Simulation summary

With r2SCAN meta-GGA, we obtain for NaCaLuH6 [P-6] a nearest neighbours (Lu–H) of 2.16 Å, a nearest neighbours (Na–H) of 2.22 Å and a nearest neighbours (Ca–H) of 2.29 Å.

Calculations on Cs₂K₃OsO₆ [C2/m, No. 12] with r2SCAN meta-GGA yield a nearest neighbours (Os–O) of 1.86 Å, a nearest neighbours (K–O) of 2.58 Å and a nearest neighbours (Cs–O) of 2.94 Å.

With r2SCAN meta-GGA, we obtain for SrPd₁₂Si₆ [R3̄m, No. 166] a nearest neighbours (Pd–Si) of 2.40 Å and a nearest neighbours (Sr–Pd) of 3.45 Å.

Calculations on 6H hexagonal perovskite rubidium magnesium chloride with r2SCAN+rVV10 yield a nearest neighbours (Mg–Cl) of 2.46 Å and a nearest neighbours (Rb–Cl) of 3.52 Å.

Calculations on TiNiP₂ [Pnma, No. 62] with r2SCAN meta-GGA yield a nearest neighbours (Ni–P) of 2.27 Å and a nearest neighbours (Ti–P) of 2.46 Å.

Calculations on SrZr(PO4)2 [C2/m] with r2SCAN meta-GGA yield a nearest neighbours (P–O) of 1.50 Å, a nearest neighbours (Zr–O) of 2.03 Å and a nearest neighbours (Sr–O) of 2.59 Å.

Calculations on EuCdBi₂ [I4/mmm, No. 139] with r2SCAN+rVV10 yield a nearest neighbours (Cd–Bi) of 3.06 Å, a nearest neighbours (Bi–Bi) of 3.26 Å and a nearest neighbours (Eu–Bi) of 3.39 Å.

Calculations on Sc2Cr3Ge4 [P21/c] with r2SCAN meta-GGA yield a nearest neighbours (Cr–Ge) of 2.51 Å and a nearest neighbours (Sc–Ge) of 2.74 Å.

With r2SCAN meta-GGA, we obtain for La4Zn3Ga [R-3m] a nearest neighbours (La–Zn) of 3.21 Å and a nearest neighbours (La–Ga) of 3.26 Å.

With r2SCAN+U, we obtain for defect pyrochlore CsFe₂F₆ [Pnma, No. 62] a nearest neighbours (Fe–F) of 1.92 Å and a nearest neighbours (Cs–F) of 3.12 Å.

With r2SCAN meta-GGA, we obtain for FeNi₃Zn [C2/m, No. 12] a nearest neighbours (Ni–Ni) of 2.43 Å, a nearest neighbours (Fe–Ni) of 2.46 Å and a nearest neighbours (Ni–Zn) of 2.48 Å.

With r2SCAN meta-GGA, we obtain for Sr₆PdCu [R3̄, No. 148] a nearest neighbours (Sr–Pd) of 3.04 Å and a nearest neighbours (Sr–Cu) of 3.09 Å.

With r2SCAN meta-GGA, we obtain for SrAg₆Ga₂ [P4/mmm, No. 123] a nearest neighbours (Ga–Ga) of 2.58 Å, a nearest neighbours (Ag–Ga) of 2.63 Å, a nearest neighbours (Ag–Ag) of 2.86 Å and a nearest neighbours (Sr–Ga) of 3.40 Å.

With r2SCAN meta-GGA, we obtain for CuAu₂F₆ [C2/c, No. 15] a nearest neighbours (Cu–F) of 1.89 Å and a nearest neighbours (Au–F) of 1.93 Å.

Calculations on NH₄Zr₂(PO₄)₃ [R3c, No. 161] with r2SCAN meta-GGA yield a nearest neighbours (N–H) of 1.02 Å, a nearest neighbours (P–O) of 1.53 Å and a nearest neighbours (Zr–O) of 2.07 Å.

With r2SCAN+U, we obtain for Y₂CoRhO₆ [P2₁/c, No. 14] a nearest neighbours (Co–O) of 1.92 Å, a nearest neighbours (Rh–O) of 2.04 Å and a nearest neighbours (Y–O) of 2.22 Å.

With r2SCAN meta-GGA, we obtain for Tl2SrP2O6 [C2/m] a nearest neighbours (P–O) of 1.53 Å, a nearest neighbours (Sr–O) of 2.48 Å and a nearest neighbours (Tl–O) of 2.92 Å.

Calculations on LaZrCu10 [Pmmm] with r2SCAN meta-GGA yield a nearest neighbours (Cu–Cu) of 2.42 Å, a nearest neighbours (Zr–Cu) of 2.76 Å and a nearest neighbours (La–Cu) of 2.94 Å.

With r2SCAN meta-GGA, we obtain for HfTiGe₂O₈ [I4̄m2, No. 119] a nearest neighbours (Ge–O) of 1.73 Å, a nearest neighbours (Ti–O) of 2.02 Å and a nearest neighbours (Hf–O) of 2.07 Å.

Calculations on CaIrPN [P4/nmm, No. 129] with r2SCAN meta-GGA yield a nearest neighbours (P–N) of 1.61 Å, a nearest neighbours (Ca–N) of 2.32 Å and a nearest neighbours (Ir–P) of 2.34 Å.

With r2SCAN meta-GGA, we obtain for Y₂MgNi₂ [Immm, No. 71] a nearest neighbours (Ni–Ni) of 2.37 Å, a nearest neighbours (Mg–Ni) of 2.72 Å and a nearest neighbours (Y–Ni) of 2.88 Å.

With r2SCAN meta-GGA, we obtain for platinum digermanide (PtGe₂) [Cmce, No. 64] a nearest neighbours (Ge–Ge) of 2.52 Å and a nearest neighbours (Pt–Ge) of 2.60 Å.

Calculations on Y₆PtP₂S₃ [C2/m, No. 12] with r2SCAN meta-GGA yield a nearest neighbours (Y–P) of 2.77 Å, a nearest neighbours (Y–S) of 2.78 Å and a nearest neighbours (Y–Pt) of 2.80 Å.

With r2SCAN+rVV10, we obtain for Rb₃GdO₃ [C2/m, No. 12] a nearest neighbours (Gd–O) of 2.12 Å and a nearest neighbours (Rb–O) of 2.64 Å.

Calculations on Ce2Ni2Sn [Immm] with r2SCAN meta-GGA yield a nearest neighbours (Ni–Ni) of 2.45 Å, a nearest neighbours (Ni–Sn) of 2.72 Å and a nearest neighbours (Ce–Ni) of 3.02 Å.

With r2SCAN meta-GGA, we obtain for Ni₂RuZnC [P4/mmm, No. 123] a nearest neighbours (Ni–C) of 1.88 Å, a nearest neighbours (Ru–C) of 1.98 Å and a nearest neighbours (Ru–Zn) of 2.66 Å.

Calculations on Ag₃InCl₆ [P2₁/c, No. 14] with r2SCAN meta-GGA yield a nearest neighbours (In–Cl) of 2.52 Å and a nearest neighbours (Ag–Cl) of 2.63 Å.

Calculations on CsSmSe₄ [P4/nbm, No. 125] with r2SCAN+rVV10 yield a nearest neighbours (Se–Se) of 2.40 Å, a nearest neighbours (Sm–Se) of 3.02 Å and a nearest neighbours (Cs–Se) of 3.68 Å.

With r2SCAN meta-GGA, we obtain for stannous tungstate (SnWO₄) [Cmmm, No. 65] a nearest neighbours (Sn–O) of 1.99 Å and a nearest neighbours (W–O) of 1.99 Å.

With r2SCAN+rVV10, we obtain for Y₈GaSb₃Te₄ [R3̄m, No. 166] a nearest neighbours (Y–Ga) of 2.90 Å, a nearest neighbours (Y–Sb) of 3.02 Å and a nearest neighbours (Y–Te) of 3.12 Å.

Calculations on Zr₁₂IrIn₃ [P4/mmm, No. 123] with r2SCAN meta-GGA yield a nearest neighbours (Zr–Ir) of 2.93 Å, a nearest neighbours (Zr–Zr) of 2.93 Å and a nearest neighbours (Zr–In) of 3.15 Å.

Calculations on MnTeS [R3̄m, No. 166] with r2SCAN+rVV10 yield a nearest neighbours (Mn–S) of 2.37 Å and a nearest neighbours (Mn–Te) of 2.69 Å.